First-principles data

According to transition-state theory on rev-vdW-DF2//r2SCAN+rVV10, the reaction C-H* + RuO4 → C-(RuO4·H)* at a full inhibitor layer of HCOOH (bound by HCOOH + OH* → CHO2* + H2O; 1.4 per nm²), less one molecule per cell, on methylated amorphous SiO2 (a model of SiOCH), with 2.8 Si-CH3 and 1.4 OH per nm² (1.45 nm² cell, gas at 10 Pa) (remark: not checked against measurements; one patch of a glass that a learned potential made; the product can fall back, so it assumes a further step that takes 1 s; the slab may have a lower form; with estimated vibrations) has a log10 of the net turnover frequency in s⁻¹ at 150 °C, neglecting competing reactions of -9.4, a log10 of the net turnover frequency in s⁻¹ at 250 °C, neglecting competing reactions of -8.1 and a log10 of the net turnover frequency in s⁻¹ at 350 °C, neglecting competing reactions of -8.7.